DFT results

ZrRuO4 [I41md] / r²SCANh / formation energy -2.4 eV/atom
CdBr2Cl3 [P-1], (011) surface / r²SCAN+rVV10 / surface energy 0.2 J/m2
Co$_{7}$H [R$\bar{3}$m, #166] / PBEsol / density 9.21 g/cm³ / states at Fermi level 0.99 per eV per atom
PdScTe$_{3}$ [Cm, #8] / r²SCAN+rVV10 / volume 26 Å³/atom
AlS$_{3}$Sr$_{2}$ [P2, #3] / r2SCAN / net magnetic moment 0.0 μB/atom
Ta2VO7 [Pnma] / r²SCAN+U+rVV10 (remark: the magnetic order is undecided) / net magnetic moment 0.1 μB/atom
Ba3Mn4Hg2As4 [I4/mmm] / r2SCAN (remark: with spin-orbit coupling) / energy above competing phases 46 meV/atom
C$_{24}$N$_{40}$Y$_{8}$ [P3, #143] / r²SCAN+rVV10 / formation energy -0.5 eV/atom
Na$_{2}$O$_{6}$OsSn [P2$_{1}$/c, #14] / r2SCAN / bulk modulus 143 GPa
NaZnBi6 [R-3m] / r2SCAN / formation energy -0.1 eV/atom
Hf$_{2}$Na$_{5}$S$_{8}$Sc [C2/m, #12] / HSE06 / net magnetic moment 0.0 μB/atom
AlMgO$_{4}$V (121) [Imma, #74] / r2SCAN / surface energy 1.7 J/m2